DFT (PBEsol) gives Ti substituting for Al (site 1 of 2) in Ba2AlTaO6 (R-3m) (1 in 4) (remark: doubtful) a total magnetic moment per cell of 0.500 Bohr magnetons and a maximum spin magnetic moment on a single atom of 0.253 Bohr magnetons.
PBEsol+DMFT gives the (11$\bar{2}$0) surface of Be$_{6}$NiZn intermetallic (R$\bar{3}$m) (thickness t = 9.2 Å) a largest persistent d-electron local moment in the paramagnet of 0.042 Bohr magnetons, a largest unscreened (instantaneous) d-shell local moment of 0.865 Bohr magnetons and a quasiparticle mass renormalisation of 1.043.
PET-OMat-S+D3(BJ) (machine-learned potential) predicts that Sr incorporated on the Cd sublattice (Sr$_{Cd}$) in zinc-blende CdTe (F$\bar{4}$3m) (site fraction 1/16) has a ΔE$_{sub}$ of -1.78 eV.
DFT (PBEsol) gives Sn incorporated on the Nb sublattice (Sn$_{Nb}$) in NbAu$_{2}$ intermetallic (P6/mmm) (site fraction 1/9) (remark: doubtful) a ΔE$_{sub}$ of 1.25 eV.
DFT (PBEsol) gives a film, in (100) orientation, of strontium cobalt platinum oxide (Sr$_{2}$CoPtO$_{6}$) (≈8 Å thick, O → Se substitution at the outermost O sites) a mean NN distance of 2.077 Å, a thickness between the outermost atoms of 9.436 Å and a distance from a substituent to the closest unsubstituted atom of the slab of 2.192 Å.
DFT (PBEsol) predicts that Fe4SiGe3 (Im-3m) has a formation energy from the elements of -0.20 eV atom⁻¹.
DFT (PBEsol) gives ScTi$_{5}$Zn$_{7}$ intermetallic (R3m) a volumetric mass density of 6.219 g/cm^3, a mean NN distance of 2.599 Å, a unit cell dimension a of 5.000 Å, a c-axis lattice parameter of 27.45 Å, an average bond length from Sc to its 14 closest atoms of 2.990 Å and an average bond length from Ti to its 14 closest atoms of 2.945 Å.
r2SCAN meta-GGA gives hafnium nickel germanide (HfNiGe$_{2}$) (P4/nmm) an electronic DOS in a window of about ±0.4 eV centered on the Fermi energy of 0.585 states/eV per atom.
PET-OMat-S (machine-learned potential) gives Ta2MnFe (Fm-3m) a bulk modulus K of 210 GPa.
MACE-MPA-0 (machine-learned potential) predicts that Sc2BiO2 (I4/mmm) has a minimum optical phonon frequency ω$_{min}$ at the Γ point (imaginary modes negative) of 49.60 cm-1.
HSE06 hybrid DFT predicts that ordered Ta$_{0.625}$Nb$_{0.375}$N (Amm2) has a calculated band gap of 0.00 eV.
HSE06 hybrid DFT predicts that a neutral Cu interstitial (Cu$_{i}$) in lanthanum chromium fluoride (LaCrF$_{6}$) (Fm$\bar{3}$m) (32-atom supercell) (remark: doubtful: two programs disagree under PBEsol) has a calculated largest eigenvalue gap in the neighborhood of the Fermi level of 1.908 eV, a calculated gap between the highest occupied and lowest unoccupied levels of 1.622 eV and a total magnetic moment per cell of 13 Bohr magnetons.
DFT-LDA gives the (110) surface of MoCr intermetallic (Pm$\bar{3}$m) (thickness t = 10.5 Å) a calculated band gap of 0.00 eV.
rSCAN predicts that IrRu$_{8}$ intermetallic (C2/m) has an electronic DOS in a window of about ±0.4 eV centered on the Fermi energy of 1.004 states/eV per atom.
DFT (PBEsol) predicts that KGeH$_{3}$ (P2$_{1}$/m) has a calculated direct band gap of 2.434 eV.
r²SCAN+D3(BJ)-ATM gives the (110) surface of rubidium aluminum oxide (RbAlO$_{2}$) (I$\bar{4}$2d) (thickness t = 7.9 Å) a CBM depth below vacuum of 1.40 eV.
DFT (PBEsol) predicts that F incorporated on the O sublattice (F$_{O}$) (next to 2 U) in potassium barium uranium oxide (K$_{4}$BaU$_{3}$O$_{12}$) (Im$\bar{3}$m) (site fraction 1/24) has a unit cell dimension a of 8.824 Å, a ⟨d⟩ from the doped site to its 2 NNs of 2.317 Å and a change in average atomic volume of 1.347 %.
r²SCAN+rVV10 predicts that Ga substituting for B in LaMn2BSi2 (P4/mmm) (1 in 4) has an electronic DOS in a window of about ±0.4 eV centered on the Fermi energy of 0.394 states/eV per atom, a spin polarization near the Fermi level of -22.13 %, a total magnetic moment per cell of 21.68 Bohr magnetons and a maximum spin magnetic moment on a single atom of 2.983 Bohr magnetons.
r2SCAN meta-GGA gives ordered CoPtNi$_{2}$Si$_{1.5}$Ge$_{0.5}$ (I4mm) a cell volume per atom of 12.1 A^3/atom.
HSE06 hybrid DFT predicts that ordered SrNiSn$_{0.5}$Ge$_{1.5}$ (Cm) (remark: doubtful: it includes the strain energy of another functional's geometry) has a formation energy from the elements of -0.50 eV atom⁻¹.
HSE06 hybrid DFT gives Mg2CuTeO6 (P1) a calculated largest eigenvalue gap in the neighborhood of the Fermi level of 3.595 eV, a calculated gap between the highest occupied and lowest unoccupied levels of 3.595 eV and a maximum spin magnetic moment on a single atom of 0.780 Bohr magnetons.
MS0 gives Ag incorporated on the Au sublattice (Ag$_{Au}$) in TiCo$_{4}$Au intermetallic (F$\bar{4}$3m) (site fraction 1/4) (remark: doubtful) an electronic DOS in a window of about ±0.4 eV centered on the Fermi energy of 0.722 states/eV per atom, a spin polarization near the Fermi level of -45.33 %, a total magnetic moment per cell of 20.96 Bohr magnetons and a maximum spin magnetic moment on a single atom of 1.733 Bohr magnetons.
DFT-LDA gives the (100) surface of calcium rhodium silicide (CaRhSi) (P4/nmm) (thickness t = 8.2 Å) a vacuum work function of 3.67 eV.
HSE06 hybrid DFT gives neutral interstitial Zr (Zr$_{i}$) in ZrRhAl$_{2}$ intermetallic (P4/mmm) (32-atom supercell, elemental reference states) (remark: doubtful: it includes the strain energy of another functional's geometry) a formation energy E$_{f}$ of 4.34 eV.
OFR2 predicts that a neutral F vacancy (site 4 of 4) in GaF3 (Cmcm) (24-atom cell, Ga-rich) (remark: doubtful: it includes the strain energy of another functional's geometry) has a formation energy E$_{f}$ of 1.89 eV.
DFT-LDA predicts that KCdBi intermetallic (P4/nmm) has a C13 of 17.79 GPa, a C33 of 44.13 GPa, a Poisson's ratio ν$_{H}$ in the Hill approximation of 0.314, a polycrystalline longitudinal sound velocity of 2.689 km/s, a transverse acoustic velocity v$_{T}$ in polycrystalline form of 1.400 km/s and an elastic Debye temperature θ$_{D}$ of 149.4 K.
MACE-MPA-0 (machine-learned potential) predicts that Ni$_{3}$Al$_{2}$ZnGa intermetallic (C2/m) has a formation energy from the elements of -0.41 eV atom⁻¹.
HSE06 hybrid DFT gives the (010) surface of Ca$_{3}$Pt$_{4}$Ga$_{2}$ intermetallic (C2/m) (thickness t = 8.5 Å) a calculated band gap of 0.00 eV.
HSE06+D3(BJ) predicts that a neutral P-on-Sb antisite defect (P$_{Sb}$) in SbP (P$\bar{1}$) (36-atom supercell, P-rich conditions) (remark: doubtful: it includes the strain energy of another functional's geometry) has a formation energy E$_{f}$ of 0.37 eV.
r²SCAN+SOC gives a neutral Zr vacancy in Zr2AuC (P63/mmc) (32-atom cell, from the pure elements) (remark: doubtful: it includes the strain energy of another functional's geometry) a formation energy E$_{f}$ of 4.47 eV.
r2SCAN meta-GGA predicts that zirconium germanide (Zr$_{3}$Ge$_{2}$) (P4/mbm) has an electronic DOS in a window of about ±0.4 eV centered on the Fermi energy of 0.687 states/eV per atom.
PET-MAD-S 1.6 (machine-learned potential) gives Au2Ag7Ga2 (C2/m) a formation energy from the elements of 0.00 eV atom⁻¹.